Calculated properties

compound & symmetry & system & theory & remark & mean electron effective mass [m_e] \\
\hline
monoclinic GaAlSb2 & #8 & - & PBE & - & 0.13 \\
YInN2 & R-3m & - & PBE & - & 0.20 \\
ScInAlN3 & I4mm & - & PBEsol & doubtful & 0.29 \\
monoclinic GaAlAsP & #7 & periodic 2/2 multilayer & GLLB-SC & - & 0.14 \\
AlInGaP2As & Pmm2 & 1 + 1 superlattice & MS2 & doubtful & 0.36 \\
InGaAl2P4 & Pm & 1 + 1 superlattice & PBE+D3 & doubtful & 0.37 \\
wurtzite AlN & #186 & - & LDA & - & 0.30 \\
HfZrGeSiO8 & P2 & 2 + 2 superlattice & PBE & doubtful & 2.02 \\